{"formula": "PdAu3In2(100) slab", "sg": "C2/m, No. 12", "case": "slab thickness = 11.9 Å", "xc": "BEEF-vdW", "work function [eV]": 4.59}
{"formula": "TaCo2", "sg": "Fd-3m", "case": "W substituting for Ta, 1 in 8", "xc": "r²SCAN-L", "electronic density of states near the Fermi level (within about 0.4 eV) [states/eV per atom]": 1.380, "spin polarization near the Fermi level [%]": -14.40, "largest atomic spin magnetic moment [μ_B]": 0.380}
{"formula": "CoPtNi3(11-20) slab", "sg": "R3m, No. 160", "case": "slab thickness = 5.1 Å", "xc": "HSEsol", "electronic density of states near the Fermi level (within about 0.2 eV) [states/eV per atom]": 0.248, "spin polarization near the Fermi level [%]": 9.73, "largest atomic spin magnetic moment [μ_B]": 2.274}
{"formula": "Y5PtS4(100) slab", "sg": "I4/mmm, No. 139", "case": "slab thickness = 5.9 Å", "xc": "r²SCAN", "work function [eV]": 2.87}
{"formula": "calcium peroxide(010) slab", "sg": "Pna2_1, No. 33", "case": "slab thickness = 3.6 Å", "xc": "PBEsol", "surface formation energy [J m-2]": 0.95}
{"formula": "ScMnFeCoC", "sg": "Pmmm", "xc": "HSE06", "net magnetization [Bohr magnetons per atom]": 1.26}
{"formula": "NaCd4P3", "sg": "R-3m, No. 166", "xc": "r²SCAN+D3(BJ)+SOC", "remark": "doubtful: it includes the strain energy of another functional's geometry", "E_f [eV/atom]": -0.26}
{"formula": "TiCo2Pt", "sg": "P4/mmm, No. 123", "xc": "PBEsol+DMFT", "long-time d-shell moment in the paramagnet (maximum over sites) [μ_B]": 0.338, "largest instantaneous d-shell magnetic moment [μ_B]": 1.595}